First-principles data

HSE predicts that rhombohedral Rb3CaIO6 [R-3c, no. 167] has a calculated least direct gap of 4.06 eV.